Simulation summary

Task: estimate the r2SCAN meta-GGA result for Pd2SnGe in Pmn21.
Answer: lattice constant a 3.630 Å, b lattice parameter 6.155 Å, cell length c 6.371 Å, density 9.431 g/cm^3, average nearest-neighbor distance 2.579 Å and min. Sn–1NN distance 2.677 Å

Q: What does PET-MAD-S 1.6 (machine-learned potential) give for ferroelectric LiNbO3 in R3c (+1.5% (0001) biaxial strain)?
A: The strain-induced change in total energy is 3.246 meV/atom and the average in-plane stress (tensile positive) is 3.066 GPa.

Q: What does MS2 give for GaGe in P6_3mc (same cell size and shape as SnGe) (remark: doubtful)?
A: The ⟨v_F⟩ is 4.418 10⁵ m/s.

Task: estimate the PET-MAD-S 1.6 (machine-learned potential) result for NiSi2 in Fm-3m (+3% biaxial strain in the (001) plane).
Answer: strain-induced change in total energy 17.17 meV/atom and average in-plane stress (tensile positive) 6.273 GPa

Q: What does revPBE give for Co3Pt2Ni3 in Pm (ε_[010] = +3%, uniaxial)?
A: The DOS within ~0.2 eV of E_F is 1.181 states/eV per atom, the spin polarisation near the Fermi level is -71.89 % and the largest atomic spin magnetic moment is 1.837 μ_B.

Task: estimate the GGA-PBEsol result for NbH in I4/mmm (+1.5% (001) biaxial strain) (remark: without LO-TO splitting).
Answer: highest-frequency Γ mode without LO–TO splitting 1800 cm-1

Q: What does r2SCAN meta-GGA give for Ni4GeSi3 in R3 (-2.4% biaxial strain in the (0001) plane)?
A: The lattice strain perpendicular to the (0001) planes is 2.661 %.

Task: estimate the PET-OMAD-S (machine-learned potential) result for Ir7Pt in Cmmm (-1.2% (010) biaxial strain).
Answer: atomic volume 14 Å³/atom